DFT results

NiPt$_7$ [Fm-3m, No. 225] | N12 (remark: doubtful) | net magnetization: 0.25 Bohr magnetons per atom